Calculated properties

Task: estimate the PBE result for the (110) surface of chalcopyrite ZnGeP2 [I-42d] (3.9 Å film).
Answer: average nearest-neighbor distance ⟨dNN⟩ 2.279 Å, separation of the film's two opposite outermost atomic planes 2.717 Å and minimum interatomic distance 2.261 Å

Q: What does PBEsol give for the (100) surface of MgPb [Pmma] (16.0 Å film) (remark: doubtful: the cells may differ in a second way, such as a distortion that only some of them made, so their differences needn't come from the stated change)?
A: The average nearest-neighbor distance ⟨dNN⟩ is 3.188 Å, the separation of the film's two opposite outermost atomic planes is 13.32 Å and the minimum interatomic distance is 3.186 Å.